Al2SbAs (P-4m2), strontium-for-aluminum substitution, alloy with ordered site occupancies | HSE06 hybrid DFT | shortest Sr–As separation, defect charge +1 2.95 Å | magnitude of the Sr displacement from its lattice site for defect charge +1 0.65 Å | shortest Sr–As separation, defect charge 0 2.86 Å | magnitude of the Sr displacement from its lattice site for defect charge 0 0.88 Å | shortest Sr–As separation, defect charge -1 2.89 Å | magnitude of the Sr displacement from its lattice site for defect charge -1 0.65 Å